DFT results

Fe2Ni5Rh4 (space group C2/m)
functional: r2SCAN
Bader volume averaged over Fe sites: 10.3 Å3
Bader volume averaged over Ni sites: 11.0 Å3
Bader volume averaged over Rh sites: 14.7 Å3